Calculated properties

ordered Ga$_{0.25}$Al$_{0.75}$Sb (Cc), neutral Al-site vacancy ($\mathrm{V_{Al}}$) (site 3 of 3), 32-atom cell, μ$_{i}$ = μ$_{i}$(pure element) by r2SCAN meta-GGA => defect formation energy 2.97 eV
Bi$_{2}$In$_{2}$STe$_{5}$ (P2/m) by PBEsol+D3(BJ) => density of states within about 0.4 eV of the Fermi level 0.413 states/eV per atom
IrRh$_{2}$CoO$_{8}$ (Cmmm) by DFT (PBEsol) => density of states within about 0.4 eV of the Fermi level 0.574 states/eV per atom
ordered Si$_{0.5}$Ge$_{0.3125}$Sn$_{0.1875}$ (Cm), Co replacing Si ($\mathrm{Co_{Si}}$) (site 7 of 8), 1 out of 16 by DFT-LDA => density of states within about 0.4 eV of the Fermi level 0.173 states/eV per atom
GeSi$_{3}$C$_{3}$Sn (Amm2) by PET-OMat-S (machine-learned potential) (remark: without LO-TO splitting) => top optical phonon 755 cm⁻¹
Hf$_{2}$GaC (Cmcm) by BEEF-vdW => density of states within about 0.4 eV of the Fermi level 0.320 states/eV per atom
Mg$_{2}$Pt$_{6}$B (Fm-3m) by DFT (PBEsol) => density of states within about 0.4 eV of the Fermi level 0.480 states/eV per atom
ramsdellite TiO$_{2}$ (Pnma), (100) slab, 4.7 Å slab by DFT (PBEsol) => ionization potential 8.06 eV [experimental value: TiO2 (anatase, I41/amd): ionisation energy 7.3 eV (valence band maximum relative to vacuum)]
YAg$_{8}$ (I4/mmm), (101) slab, 7.6 Å slab by DFT (PBEsol) => theoretical band gap 0.00 eV
Zr$_{4}$InC$_{2}$S (P-6m2), (11-20) slab, 8.4 Å slab by MS-PBEl (remark: doubtful: it includes the strain energy of another functional's geometry) => surface energy 2.08 J/m²
AuCuAg$_{2}$ (P4/mmm) by MACE-MPA-0 (machine-learned potential) => volume 16.6 Å³ per atom
Mn$_{3}$Zn$_{2}$Ga$_{2}$ (C2/m), (100) slab, 9.0 Å slab by DFT (PBEsol) => surface energy 1.54 J/m²
CaAuZn$_{2}$Ge (I4mm), neutral Zn-site vacancy ($\mathrm{V_{Zn}}$), 25-atom host supercell by MGGAC => density of states within about 0.4 eV of the Fermi level 0.343 states/eV per atom
Tl$_{3}$BO$_{3}$ (P6$_{3}$/m), neutral O-site vacancy ($\mathrm{V_{O}}$), 28-atom cell, μ$_{i}$ = μ$_{i}$(pure element) by r²SCAN+rVV10 (remark: doubtful: it includes the strain energy of another functional's geometry) => defect formation energy 5.07 eV
Pt₃TeSSe₄ (P3m1, #156), neutral antisite Te on the Se sublattice (site 4 of 4), vs. pure elements, 36 atoms/cell by r2SCAN meta-GGA (remark: doubtful: it includes the strain energy of another functional's geometry) => defect formation energy 0.12 eV
ordered Si$_{0.5}$Ge$_{0.5}$ (P2$_{1}$) by MACE-MPA-0 (machine-learned potential) => energy of formation 0.21 eV per atom
TiNbWAl$_{5}$ (P4/mmm), Fe replacing W ($\mathrm{Fe_{W}}$), 1 out of 4 by MACE-MPA-0 (machine-learned potential) => substitution energy -0.54 eV
ZrVCo (Imma) by PET-OMat-S (machine-learned potential) => bulk modulus 157 GPa
YAu3Ga2 (C2/m), (001) surface, 12.7 Å film by r2SCAN meta-GGA => surface energy 1.07 J/m²
rhombohedral BiFeO3 (R3c), Li substituting for Bi, 1 in 8 by mBEEF (remark: doubtful: it includes the strain energy of another functional's geometry) => substitution energy -0.12 eV
Cd$_{5}$Zn$_{2}$Se$_{3}$Te$_{4}$ (P1), neutral Te-site vacancy ($\mathrm{V_{Te}}$) (site 1 of 4), 28-atom host supercell by GW (G0W0 from HSE06) => theoretical widest gap near the Fermi level 2.252 eV, theoretical gap between filled and empty levels 2.252 eV
Sn2Ge6S4TeSe3 (Cm) by r2SCAN meta-GGA (remark: doubtful: it includes the strain energy of another functional's geometry) => energy of formation -0.18 eV per atom
ZrRhPdNi (Pmmm), Fe replacing Rh ($\mathrm{Fe_{Rh}}$), 1 out of 8 by r2SCAN meta-GGA (remark: doubtful) => net spin moment of the cell 5.549 μB
Pt$_{3}$Cu$_{4}$ (R3m), (11-20) slab, 6.7 Å slab by DFT (PBEsol) => surface energy 2.17 J/m²
Mg$_{4}$PbP$_{2}$As$_{2}$ (P4/mmm), Si replacing As ($\mathrm{Si_{As}}$) (4-fold site), 1 out of 8 by r2SCAN meta-GGA => substitution energy 0.99 eV
PdSn4 (C2/m), Pb substituting for Sn (site 3 of 3), 1 in 24 by PET-OMAD-S (machine-learned potential) (remark: doubtful) => substitution energy 0.24 eV
Sc$_{6}$In$_{2}$N (Fm-3m), neutral interstitial Kr atom ($\mathrm{Kr_{i}}$), 36-atom cell, μ$_{i}$ = μ$_{i}$(pure element) by BEEF-vdW (remark: doubtful: it includes the strain energy of another functional's geometry) => defect formation energy 6.53 eV
MgSc$_{4}$PdCu$_{2}$ (R-3m), (11-20) slab, 9.3 Å slab by DFT (PBEsol) => surface energy 1.27 J/m²
CrTaC$_{2}$ (R-3m), Mn replacing Cr ($\mathrm{Mn_{Cr}}$), 25% Mn-doped by TM => density of states within about 0.4 eV of the Fermi level 0.421 states/eV per atom, spin polarisation near the Fermi level 17.35 %, net spin moment of the cell 7.731 μB, largest spin moment on one atom 2.247 μB
D019 Ti3In (P63/mmc), Pt substituting for In, 1 in 6 by r²SCAN+rVV10 (remark: doubtful: it includes the strain energy of another functional's geometry) => substitution energy -0.65 eV
Ba2Se3S (P1) by PET-OMat-S+D3(BJ) (machine-learned potential) => shear modulus (Hill average) 11.23 GPa, Young's modulus (Hill average) 30.20 GPa, Poisson's ratio (Hill average) 0.345
MgCd$_{2}$Zn$_{3}$S$_{6}$ (P31m), (10-10) slab, 5.9 Å slab by LAK => electron affinity 3.46 eV